First-principles data

RbCN (space group Pmmn) was studied in DFT-r2SCAN, where its effective mass of electrons equals 1.18 m_0. SnHfSi$_2$O$_8$ (space group Cmmm) was studied in LMBJ, where its effective mass of electrons equals 0.46 m_0. Pb$_2$SnI$_6$ (space group R$\bar{3}$m) was studied in DFT-r2SCAN, where its effective mass of electrons equals 0.39 m_0. Ga$_7$P$_2$As$_2$Sb$_3$ (space group I$\bar{4}$m2) was studied in DFT-HSE06, where its effective mass of electrons equals 0.08 m_0. Within SOGGA, CaMgTi$_2$O$_6$ (space group R3) is found to have an effective mass of electrons of 3.41 m_0. ordered BiSbS$_{1.5}$Se$_{1.5}$ (space group R3m) was studied in HSE06+D3(BJ), where its effective mass of electrons equals 0.21 m_0. MgZnCdSe$_2$Te (space group Cm) was studied in HISS, where its effective mass of electrons equals 0.15 m_0. ordered MgSe$_{0.5}$Te$_{0.5}$ (space group R$\bar{3}$m) was studied in GLLB-SC, where its effective mass of electrons equals 0.29 m_0. Ga3AlBP5 (space group R3m) was studied in r2SCAN+SOC, where its effective mass of electrons equals 0.22 m_0. ScBS$_3$ (space group R$\bar{3}$c) was studied in DFT-PBEsol, where its effective mass of electrons equals 0.79 m_0. Cu2HgBrCl2I (space group P1) was studied in DFT-PBEsol, where its effective mass of electrons equals 0.19 m_0. Cd$_2$MgZn$_3$Te$_6$ (space group P1) was studied in DFT-r2SCAN, where its effective mass of electrons equals 0.12 m_0.